Task: estimate the r2SCAN+rVV10 result for orthorhombic CsAgO2 in Cmcm.
Answer: density 4.88 g/cm^3, decomposition energy (negative if stable) -12 meV per atom and E_coh per atom 3.20 eV per atom

Task: estimate the r2SCAN result for rhombohedral RbPt2S3 in R-3m.
Answer: density 6.47 g/cm^3, decomposition energy (negative if stable) -66 meV per atom and E_coh per atom 4.32 eV per atom